With r2SCAN+rVV10, we obtain for CsNdZnTe3 (Cmcm, no. 63) a shear modulus of 13 GPa and a Young's modulus of 31 GPa.

With DFT-r2SCAN, we obtain for ZrPd2 (I4/mmm) a shear modulus of 31 GPa and a Young's modulus of 87 GPa.

Calculations on La2SnTe (C2/c) with r2SCAN+rVV10 yield a shear modulus of 29 GPa and a Young's modulus of 74 GPa.

With DFT-r2SCAN, we obtain for CaIrCu (Imma, no. 74) a shear modulus of 51 GPa and a Young's modulus of 133 GPa.